OH-terminated α-cristobalite SiO2(101) bearing 4.9 single Si–OH groups per square nanometer, C atom (in C9H22O4V; bonded to H, O and 2 C; one of 3 alike) of the adsorbed product of the step O-H* + VO(OiPr)3 → O-V(OH)(OiPr)3*, adsorbed at an areal density of 0.61/nm² | PBEsol ΔSCF on r2SCAN+rVV10 geometries (remark: its lab check passed, but had no case like this; the product may have lower forms) | core-level C 1s binding energy (from the vacuum level of the adsorbate-free surface, calibrated to one measured line) 291.96 eV
hydroxyl-covered α-phase Al2O3(1-102), terminal OH 4.1 nm⁻², bridging OH 4.1 nm⁻², etch step *Al + *OH + HF(g) + NH3(g) → *Al-F + H2O(g) + NH3(g) (HF turning OH into H2O, with NH3 as the proton's relay), 1.22 nm² slab model | HSE06-D3(BJ)//r2SCAN+rVV10 (remark: not checked against measurements; a barrierless path may exist; a better way to the gas may need less; a higher saddle may lie on the way; the saddle covers only a later part of the step) | overall barrier (largest rise from any state to a later one, desorption included) 2.65 eV
4H-SiC(000-1) surface terminated by one H on every topmost C atom, removal of one surface atom as Si(g), A = 0.98 nm² per surface cell | RPBE//r2SCAN+rVV10 (remark: not checked against measurements; an upper bound; on the hexagonally stacked one of this polytype's two terraces) | removal energy (at the easiest site found, with any ligands taken from the surface) 11.65 eV
the gas-phase protolysis Hf(N(CH3)2)4 + H2O2 → Hf(N(CH3)2)3(OOH) + HN(CH3)2 | transition-state theory with Eckart tunneling on PW6B95-D3(BJ)//ωB97X-D3(BJ) (remark: the same calculation in ωB97M-V missed its lab check on rates; part of the path wasn't followed, so the barrier may be higher; overstated, as the saddle lies below the reactants) | log10 of the rate constant in cm³ molecule⁻¹ s⁻¹ (100 °C, high-pressure limit) -9.5 | log10 of the rate constant in cm³ molecule⁻¹ s⁻¹ (200 °C, high-pressure limit) -10.2 | log10 of the rate constant in cm³ molecule⁻¹ s⁻¹ (300 °C, high-pressure limit) -10.9 | log10 of the rate constant in cm³ molecule⁻¹ s⁻¹ (400 °C, high-pressure limit) -11.4
Mg_6/MgO(100) (clean surface), lowest in energy among the flat-lying isomers | r2SCAN+rVV10 | shortest Mg-Mg distance within the cluster 2.98 Å | shortest distance to a surface O atom 2.20 Å | net Hirshfeld spin moment on the cluster 0.0 μB | adhesion energy against the free cluster frozen in this shape (positive if bound) 4.03 eV
tantalum mononitride (space group P-6m2), Na in an interstitial position (Na(i)) | optB86b-vdW on r2SCAN geometries (remark: not checked against measurements; a structure wasn't relaxed in its final electronic state) | solution energy (against bulk Na) 10.81 eV
amorphous oxide with a metal composition of In:Ga:Zn = 2:1:3, Zn atom (bonded to 3 O; 3.08 Å from the defect) at interstitial H (charge +1; as a hydroxyl; nearest metals Zn at 2.4 Å, Zn at 2.4 Å, In at 2.5 Å, In at 2.6 Å and In at 2.7 Å) | LAK on r2SCAN geometries (remark: such values missed their lab check; a learned potential made the glass) | quadrupole coupling C_Q of ⁶⁷Zn 49.1 MHz
amorphous ternary oxide containing indium and gallium in a mole ratio of 2 to 1, Ga atom (bonded to 4 O; 2.55 Å from the defect) at interstitial H (charge +1; as a hydroxyl; nearest metals In at 2.5 Å, Ga at 2.6 Å, In at 2.6 Å, Ga at 2.8 Å and In at 2.8 Å) | DFT-r2SCAN (remark: not checked against measurements; a learned potential made the glass; without the cell's charged background, about 0.2 eV higher per unit of positive charge; with the core hole its sign may differ) | initial-state Ga 1s binding-energy shift (relative to its element's mean in the defect-free film) 0.25 eV | initial-state Ga 1s binding-energy shift (relative to the same atom without the defect) 0.04 eV
S solute at the Σ5(210)[001] STGB in bcc W, best interstitial site found, one segregated atom per 0.90 nm² of boundary plane | DFT-r2SCAN (remark: this method missed its lab check) | segregation energy from a substitutional site in bulk W (negative if bound) -2.71 eV
monoclinic hafnium dioxide (space group P21/c), S dopant on an O site (S(O)), charge -1, at a 3-fold site of O, C1 symmetry, atom: the defect's S, with 3 Hf and 5 O as neighbours | RPBE at r2SCAN's lattice | single-atom (Einstein) wavenumber (stiffest axis, with all other atoms held) 500 cm-1
germanium (space group Fd-3m), Co on Ge's site at the perfect screw dislocation, Burgers vector 1/2⟨110⟩, line along ⟨110⟩, core structure: glide set, reconstructed with a double period, one defect per 16.1 Å of line | HSE06 on r2SCAN geometries (remark: the same calculation in r2SCAN missed its lab check in Si; an electronic state is unsure) | binding energy to the dislocation (positive if they attract, charge 0) 0.99 eV | binding energy to the dislocation (positive if they attract, charge -1) 0.90 eV
antipolar orthorhombic (Pbca) Hf0.5Zr0.5O2, clamped to the polar phase's (101) plane at 0% biaxial strain, in its own lowest orientation, one quasi-random Hf16Zr16O64 cell | DFT-PBEsol (remark: not checked against measurements) | energy relative to the polar Pca21 film -12.9 meV per formula unit
solid Zr(C15H27N2)(C7H7) (C15H27N2 has SMILES CC(C)(C)c1nc(C(C)(C)C)c(C(C)(C)C)[n-]1, C7H7 has SMILES C1=CC=C[CH-]C=C1), molecular crystal, space group P21/c, 4 formula units per primitive cell | PBE0-D4//rev-vdW-DF2 (remark: the same calculation in rev-vdW-DF2 missed its lab check on differences between like compounds) | static sublimation energy (no vibrations) 102.8 kJ/mol | sublimation enthalpy at 298 K (estimated as the static energy minus 2RT) 97.8 kJ/mol | D4 dispersion part of the static sublimation energy 117.6 kJ/mol
amorphous In-Ga oxide (In:Ga = 1:1), O atom (bonded to 2 In and 2 Ga; 2.65 Å from the defect) at an O vacancy (charge 0; the missing O was bonded to 3 In and 1 Ga; nearest metals Ga at 1.5 Å, In at 2.0 Å, In at 2.4 Å, In at 2.5 Å and Ga at 3.5 Å) | DFT-r2SCAN (remark: such values missed their lab check; a learned potential made the glass) | quadrupole coupling C_Q of ¹⁷O 4.35 MHz | field-gradient asymmetry η 0.42
diamond(111), with one H on each top C atom, after adsorbing 18.3 O per nm², removal of one surface atom as CO(g), A = 0.88 nm² per surface cell | r2SCAN+rVV10 (remark: not checked against measurements; an upper bound) | removal energy (at the easiest site found, with any ligands taken from the surface) 6.08 eV
amorphous oxide with a metal composition of In:Ga:Zn = 2:3:1, In atom (neighbours O at 2.11, 2.12, 2.14, 2.17 and 2.28 Å; nearest metal Ga at 3.11 Å; 4.2 Å from the defect) at an O vacancy with one H 2.3 Å away (charge 0; as H on metal; the missing O was bonded to 2 In and 1 Ga; the metals nearest to the vacant site are Ga at 1.7 Å, In at 1.8 Å, In at 2.5 Å, Ga at 2.9 Å and Zn at 3.1 Å) | DFT-r2SCAN (remark: not checked against measurements; a learned potential made the glass; this method's Ga and In couplings were 30 to 70% too small in two measured radicals; the isotropic part lacks core polarization; this form is never the stable one in HSE06) | isotropic ¹¹⁵In hyperfine coupling 70.0 MHz | principal ¹¹⁵In hyperfine value (smallest in size) 68.0 MHz | principal ¹¹⁵In hyperfine value (middle in size) 68.3 MHz | principal ¹¹⁵In hyperfine value (largest in size) 73.7 MHz
2H-tungsten diselenide, defect pair of H in an interstitial position and a W-site vacancy (H(i)–V(W)), 2H polytype, at the measured lattice, charge -2, Cs but nearly C2v symmetry, local vibrational mode: the highest of 3 | DFT-PBEsol | harmonic wavenumber 1198 cm-1
zero-bias MIM junction of FE HfO2(001) (Pca2_1) with Ru(0001) on both sides, 8 cation planes thick, hcp Ru strained to fit the film, abrupt single-domain model, polarization counted from cubic fluorite, polarized from bottom to top, with one O moved from the film's outermost layer into the electrode at the top interface, one per 79 Å², neutral cell, planes counted from the interface that the polarization points away from | r2SCAN+rVV10 (remark: not checked against measurements; the electrode is strained by up to 6.4%) | mean cation Bader charge in cation plane 1 2.56 e | mean cation Bader charge in cation plane 2 2.66 e | mean cation Bader charge in cation plane 3 2.66 e | mean cation Bader charge in cation plane 4 2.66 e | mean cation Bader charge in cation plane 5 2.66 e | mean cation Bader charge in cation plane 6 2.66 e
triniobium aluminide (space group Pm-3n), free-standing 0.64 nm thick (111) film, 9 atomic planes thick, aluminum outermost on each side | PBEsol on rescaled r2SCAN geometries (remark: this method missed its lab check on elements' work functions) | work function 3.99 eV
a CuInP2S6-type monolayer of CuLaP2S6, uniform polarization reversal at fixed lattice | HSE06 on r2SCAN+rVV10 geometries (remark: not checked against measurements; not at this method's own saddle) | switching barrier 269.02 meV per 10-atom cell
Sc–O bond cleavage in Sc(OH)2(H2O)-OSc(OH)2(H2O) (a cluster model of Sc2O3) by H3PO4 in aqueous solution, plus 3 explicit H2O, etchant conc. 1 M, route beginning with attachment of the incoming group to the metal | ωB97M-V/SMD//B3LYP-D4 (remark: this method missed its lab check; includes the metal's uptake of water; the metal may hold too few waters; forms with a further bridge, which can be much lower, were left out) | Gibbs energy of the first transition state relative to the separated reactants (Sc-O forms, 25 °C) -104.9 kJ/mol | Gibbs energy of the second transition state relative to the separated reactants (Sc-O breaks and H transfer, 25 °C) -115.8 kJ/mol | Gibbs energy of the product complex relative to the separated reactants (25 °C) -116.4 kJ/mol
monoclinic zirconium oxide, defect pair of a N dopant on an O site and a Cl dopant on an O site (N(O)–Cl(O)), charge -1, spin 1/2, on the O site with 4 Zr at a mean 2.21 Å and the O site with 3 Zr at a mean 2.09 Å, about C1 symmetry, nucleus: Zr with 7 O at 2.06 to 2.28 Å, 3.11 Å from the atom with the most spin | PBEsol on HSE06 geometries | net spin on the atom (in its Voronoi cell) 0.158 electrons
Si2N2O (space group Cmc21), Ti on Si's site, net spin 1 μB at charge -1 and 2 μB at charge -2 | HISS (remark: one charge is never the lowest (negative U); this method missed its lab check) | transition level above valence band (-1/-2) 6.95 eV | transition level below conduction band (-1/-2) 0.48 eV
CHOH on Ir(111) with 5.8 preadsorbed CH3C per nm², lateral cell area: 1.03 nm² | rev-vdW-DF2 | shortest bond from adsorbate C to surface Ir 2.09 Å | C-H bond length within the adsorbate 1.10 Å | C-O bond length within the adsorbate 1.38 Å | O-H bond length within the adsorbate 0.99 Å